Task: estimate the ωB97M-V/SMD//B3LYP-D4 result for the first transition state for Nb–O bond cleavage in NbO(OH)2-ONbO(OH)2 (Nb2O5 cluster model) by HCl in water (3 further explicit waters, etchant at 1 mol/L, its parts already together, a path on which the metal first binds the new group; at this point: Nb-Cl forms).
Answer: bond order (Wiberg) of the Nb–O linkage to the departing fragment 0.84, q_IAO(central Nb) 1.85 e, intrinsic atomic orbital (IAO) charge of the departing oxygen -0.80 e and Nb-Cl WBO (bond being formed) 0.13